crystal; space group; method; single-crystal elastic constant C44 [GPa]; single-crystal elastic constant C55 [GPa]; single-crystal elastic constant C66 [GPa]; single-crystal elastic constant C15 [GPa]; single-crystal elastic constant C25 [GPa]; single-crystal elastic constant C35 [GPa]
InY6Se3S2; C2/m; DFT-r2SCAN; 77.6; 38.6; 30.8; 20.7; -12.2; -10.9